At the r2SCAN+rVV10 level, the reaction H2(g) + CH3* → H* + CH4(g) (exchange with a surface group; the molecule's H atom bonds to the surface group's C atom, and the rest of the molecule stays on the surface) at a surface Al atom on otherwise bare AlAs(110) (H* on an As next to the site, 1.36 nm² cell) shows a Bader charge of the reacting Al atom at the transition state of 2.15 e and a Bader charge of the reacting C atom at the transition state of -0.69 e.

According to r2SCAN+rVV10, the ligand transfer F* + B(CH3)3 → CH3* + BF(CH3)2, which hands CH3 to a top Al atom (originally bonded to 5 F) on α-phase AlF3(11-20) (lateral cell area of 1.39 nm²) has a Bader charge of the reacting Al atom at the transition state of 2.61 e, a Bader charge of the reacting F atom at the transition state of -0.90 e, a Bader charge of the reacting B atom at the transition state of 2.13 e and a Bader charge of the reacting C atom at the transition state of -0.75 e.

At the r2SCAN+rVV10 level, the etch step *Al + *NH + HF(g) + HF(g) → *Al-F + *NH-H + HF(g) (HF splitting its H-F bond over Al and NH, with a second HF as the proton's relay) on AlN(10-10) with each surface Al terminated by one F and each surface N by one H (periodic slab with a lateral area of 0.93 nm²) (remark: the saddle covers only a later part of the step; charges from the smooth valence density) shows a Bader charge of the reacting Al atom at the transition state of 2.47 e and a Bader charge of the reacting N atom at the transition state of -1.96 e.

According to r2SCAN+rVV10, the reaction Mg (adatom) + Al (top layer) → Mg (top layer) + Al (adatom) (an adatom's exchange into the top layer) on clean AlAs(110) (1.36 nm² cell) has a Bader charge of the reacting Al atom at the transition state of 0.63 e and a Bader charge of the reacting Mg atom at the transition state of 1.56 e.